DFT results

DFT-LDA predicts that ordered InP$_{0.4}$As$_{0.6}$ [R3m, no. 160] has a cell volume per atom of 26.7 Å³/atom. r2SCAN meta-GGA gives BaAl$_2$TiO$_6$ [P4/mmm, no. 123] (remark: doubtful: it includes the strain energy of another functional's geometry) a ΔH$_f$ of -2.83 eV per atom.